[HSE06] ordered In0.25Al0.75P (P-43m, No. 215), Al-site Ag, chemically ordered alloy: distance from the Ag atom to its nearest neighbour, P (charge +1) = 2.45 Å, displacement of the Ag atom from the lattice site (charge +1) = 0.10 Å, distance from the Ag atom to its nearest neighbour, P (charge 0) = 2.48 Å, displacement of the Ag atom from the lattice site (charge 0) = 0.03 Å, distance from the Ag atom to its nearest neighbour, P (charge -1) = 2.48 Å, displacement of the Ag atom from the lattice site (charge -1) = 0.01 Å